{"compound": "C₅H₇Cl₃O", "space_group": "P2₁/c", "method": "r2SCAN+rVV10", "mean electron effective mass [m_e]": 4.40}
{"compound": "CuSnAs₂", "space_group": "Pmn2₁", "method": "DFT-r2SCAN", "resistivity times mean free path along worst axis [×10⁻¹⁶ Ω m²]": 31.5}
{"compound": "La₈NiAu₂", "space_group": "C2/m", "method": "DFT-r2SCAN", "absorption of a small sphere in water (400 to 700 nm) [μm²/μm³]": 17, "absorption of a small sphere in water (700 to 1350 nm) [μm²/μm³]": 3.8}
{"compound": "SrYbH₂Cl₂", "space_group": "P4mm", "method": "r2SCAN shifted to the HSE06 gap", "refractive index at long wavelengths": 1.91, "electronic permittivity": 3.64, "refractive index at 589 nm": 1.98, "birefringence at long wavelengths": 0.017, "birefringence at 589 nm": 0.025, "onset of direct absorption at 1 per μm [eV]": 2.69}
{"compound": "Li₂AgUBr₈", "space_group": "P1̄", "method": "DFT-HSE06", "calculated least direct gap [eV]": 1.86}
{"compound": "SrY3Pt8", "space_group": "P3m1", "method": "DFT-r2SCAN", "volume [Å³/atom]": 19}
{"compound": "Cs₄V₂O₇", "space_group": "C2/m", "method": "DFT-r2SCAN", "electrons per atom (filled shells, Cs 5p)": 5.9, "band centre from the valence band top (filled shells, Cs 5p) [eV]": -6.54, "electrons per atom (filled shells, V 3d)": 3.0, "band centre from the valence band top (filled shells, V 3d) [eV]": -2.48, "electrons per atom (filled shells, O 2p)": 4.9, "band centre from the valence band top (filled shells, O 2p) [eV]": -1.48}
{"compound": "Ti6PtSb2", "space_group": "P-62m", "method": "DFT-r2SCAN", "mean Bader basin volume (Ti) [Å³]": 12.6, "mean Bader basin volume (Pt) [Å³]": 28.0, "mean Bader basin volume (Sb) [Å³]": 29.6}